Calculated properties

Formula, Space group, System, Theory, Remark, Result
ordered Mg₀.₇₅Cd₀.₂₅Te, No. 215, negative charge carriers (e⁻), HSE06 + spin-orbit coupling, -, "S (900 K, doping 1e+18 cm⁻³) -432 μV K⁻¹; S (900 K, doping 1e+19 cm⁻³) -244 μV K⁻¹; S (900 K, doping 1e+20 cm⁻³) -113 μV K⁻¹"
SrGe₂O₅, No. 15, negative charge carriers (e⁻), HSE06 + spin-orbit coupling, -, "S (900 K, doping 1e+18 cm⁻³) -502 μV K⁻¹; S (900 K, doping 1e+19 cm⁻³) -306 μV K⁻¹; S (900 K, doping 1e+20 cm⁻³) -131 μV K⁻¹"
RhSb₂, No. 14, negative charge carriers (e⁻), r2SCAN + spin-orbit coupling, "The undoped crystal's own electrons and holes change the coefficient by 10 μV/K or more up to 10¹⁹ per cm³ at 300 K, up to 10²⁰ at 600 K and up to 10²⁰ at 900 K, and the second set's often at heavier doping and lower temperature too. Those values hang on the gap, and on giving electrons and holes the same relaxation time. HSE06 gives these bands a gap of 0.14 eV", "S (900 K, doping 1e+18 cm⁻³) -6 μV K⁻¹; S (900 K, doping 1e+19 cm⁻³) -17 μV K⁻¹; S (900 K, doping 1e+20 cm⁻³) -108 μV K⁻¹; S (900 K, doping 1e+21 cm⁻³) -148 μV K⁻¹"
BaU2O7, I41/amd, electrons, r2SCAN + spin-orbit coupling, "The electrons are so heavy that they may hop rather than move in bands, which the calculation assumes", "S (900 K, doping 1e+18 cm⁻³) -840 μV K⁻¹; S (900 K, doping 1e+19 cm⁻³) -642 μV K⁻¹; S (900 K, doping 1e+20 cm⁻³) -443 μV K⁻¹; S (900 K, doping 1e+21 cm⁻³) -243 μV K⁻¹"